Q: What does rev-vdW-DF2 give for Ti(cyclo[CCHCHCHCHCH]) adsorbed on Si/Ti-terminated C54-TiSi2(131) (axes a < b < c)?
A: The longest C-C bond length in the adsorbate is 1.49 angstrom.

Q: What does rev-vdW-DF2//r2SCAN+rVV10 give for the etch step *Sr + *OH + HF(g) + HF(g) → *Sr-F + HF(g) + H2O(g) (HF turning OH into H2O, with a second HF as the proton's relay, with its F going to Sr) on hydroxylated tetragonal SrTiO3 (001), SrO termination, with bridging OH (shared by two Sr) at 3.3 per nm² and lattice OH at 3.3 per nm² (cell area 1.21 nm²) (remark: not checked against measurements; other bonds change too; the surface is metastable, as it has a lower form)?
A: The overall reaction energy, separated reactants to separated products is -0.09 eV and the E(adsorbed products) − E(separated reactants) is -2.75 eV.

Task: estimate the r2SCAN+rVV10 on rev-vdW-DF2 geometries result for an ordered monolayer of the thiol C12H10S (R-SH → RS* + H*, R = biphenyl-4-yl, H* on a surface anion) on bare (10-10) surface of AlN (2.59 molecules/nm², 2 per cell) (remark: this kind of calculation missed its lab check; such changes were mostly too negative).
Answer: ΔWF upon coating (vacuum-level offset, band bending not included) -0.47 eV

Q: What does ωB97M-V/SMD//B3LYP-D4 give for the aqueous Si(OSiH3)F2-OSiH3 + F⁻ reaction (Si–O cleavage, SiO2 cluster model) (+1 explicit H2O, [etchant] = 1 M, associative route) (remark: this method missed its lab check; the change with temperature is unreliable; with so few waters the barrier may be far off)?
A: The Gibbs energy of activation at 80 °C taken as the largest increase from the reactants or any preceding minimum is 87.9 kJ mol⁻¹ and the log₁₀(k_TST/s⁻¹) per bond (80 °C, [etchant] = 1 M) is -0.1.

Task: estimate the HSE06 ΔSCF on r2SCAN geometries result for a defect pair of Si on the Ge site and Si on the Ge site in alpha-quartz germanium dioxide in P3121, #152 (charge 0, atom: Si with 4 O at 1.62 to 1.63 Å, part of the defect) (remark: such values missed their lab check; the frozen core may make Si's shifts 10 to 20% too large).
Answer: Si 2p core-level shift with respect to Si_Ge in the 0 charge state 0.07 eV

Q: What does rev-vdW-DF2 give for the reaction Ni(iPr-amd)2* → Ni(iPr-amd)* + iPr-amd* on Ni/Si-terminated NiSi(010) (axes b < a < c) (iPr-amd: N,N'-diisopropylacetamidinate) (remark: this method missed its lab check)?
A: The ETS − E(gas-phase reactant) is -3.37 eV.

Task: estimate the rev-vdW-DF2 result for a N(CH3)2 adsorbate on Si-terminated NbSi2(10-12) bearing 5.9 N atoms nm⁻² (A = 1.53 nm²) (remark: this method missed its lab check on clean surfaces; the surface itself rearranges; the layer has a lower arrangement that the search missed).
Answer: formation energy referenced to gas-phase CH4, NH3 and H2 0.53 eV and E_ads − E_ads(clean surface), positive if weaker -0.01 eV

Task: estimate the DFT-r2SCAN result for C at an interstitial site in zinc blende aluminum arsenide (at the lowest point of the migration energy curve) (remark: a rival form or path lies close; not checked against measurements).
Answer: minimum principal component of the elastic dipole tensor, charge state -2, Fermi level at the valence band maximum (positive for expansion) -6.6 eV, intermediate principal double-force moment of the defect (elastic dipole, positive = expansive), charge -2, Fermi level at the top of the valence band -2.4 eV and most positive principal value of the elastic dipole tensor for charge state -2, Fermi level pinned at the VBM (positive for an expansive defect) 14.9 eV

Q: What does DFT-r2SCAN give for Sb impurity at the Σ9 (221)[1-10] symmetric tilt grain boundary in body-centered cubic Mo (solute swapped for a Mo atom 2.7 Å from the plane of the boundary, one per 0.89 nm² of boundary area) (remark: this method missed its lab check)?
A: The impurity segregation energy with respect to the substitutional position in bulk Mo (negative = attractive) is -0.57 eV.

Q: What does PBE0-D3(BJ)//ωB97X-D3(BJ) give for the complex of Si(OCH3)4 with atomic oxygen that precedes the gas-phase abstraction yielding Si(OCH2)(OCH3)3 and OH (triplet spin state) (remark: not checked against measurements)?
A: The enthalpy relative to the separated reactants at 298 K is -7.6 kJ mol⁻¹.

Q: What does B2GP-PLYP-D3(BJ)//ωB97X-D3(BJ) give for the gas-phase dissociative ionization e⁻ + SePhCl → SeCl + Ph⁺ + 2 e⁻ (remark: not checked against measurements)?
A: The thermochemical threshold at 0 K is 11.32 eV.

Task: estimate the binary-encounter-Bethe (BEB) theory on Hartree-Fock orbitals with an ωB97M-V threshold result for gaseous AlMe(NHMe) (name: methyl(methylamido)aluminium) (remark: this method missed its lab check).
Answer: maximum total electron-impact ionization cross section 11.6 Å²

Task: estimate the G0W0@ωB97X-D3(BJ)//ωB97X-D3(BJ) result for gaseous Ru(CO)2(PH3) (name: dicarbonyl(phosphine)ruthenium) (remark: not checked against measurements).
Answer: binding energy of occupied level 1, counted from the highest, with levels of like energy grouped 6.7 eV, binding energy of occupied level 2, counted from the highest, with levels of like energy grouped 7.9 eV, binding energy of occupied level 3, counted from the highest, with levels of like energy grouped 8.1 eV, binding energy of occupied level 4, counted from the highest, with levels of like energy grouped 9.2 eV, binding energy of occupied level 5, counted from the highest, with levels of like energy grouped 11.7 eV and binding energy of occupied level 6, counted from the highest, with levels of like energy grouped 14.3 eV

Task: estimate the LAK + Landauer transport result for Ru on the Al site at the Σ3 (112)[1-10] symmetric tilt GB in L1_2 Al3Sc (with 0.61 solute atoms per square nanometre) (remark: the same calculation in r2SCAN missed its lab check on pure metals' clean boundaries; may not be converged).
Answer: excess specific resistance relative to the clean boundary 0.23 fΩ m², specific resistance (resistance × area) 2.01 fΩ m², average electron reflection coefficient 53.0 % and area-normalised Landauer conductance, G/A 0.2641 ×10¹⁵ S/m²

Q: What does r2SCAN+rVV10 with PBEsol's Born charges and ε∞ give for a perovskite SrTiO3/SrZrO3 (001) superlattice ((1,3) stacking, σ = 0, Pc, pseudocubic setting, a ≤ b, single domain, 0 K, clamped (fixed-strain) response) (remark: not checked against measurements; the cell is polar, so this may be a frozen ferroelectric's response; omits the quantum motion that keeps real SrTiO3 non-polar)?
A: The k value normal to the layers between fields of ±1 MV/cm is 42.0, the induced dipole moment per unit volume perpendicular to the layers at 1 MV/cm is 3.63 μC/cm2 and the dielectric energy density under a field of 1 MV/cm applied normal to the layers is 1.80 J/cm³.

Q: What does RPBE//rev-vdW-DF2 give for the reaction Co(tmeda)Cl2(g) + 2 Zn(C2H5)2(g) → Co(s) + 2 Zn(C2H5)Cl(g) + CH3N(CH3)CHCHN(CH3)CH3(g) + C2H4(g) + C2H6(g) + H2(g) (tmeda: tetramethylethylenediamine) (remark: this method missed its lab check, putting depositions too far uphill)?
A: The ΔE_elec of reaction is -0.62 eV, the ΔG at 200 °C with each gas at 1 bar is -2.97 eV, the ΔG at 300 °C with each gas at 1 bar is -3.39 eV and the ΔG at 400 °C with each gas at 1 bar is -3.80 eV.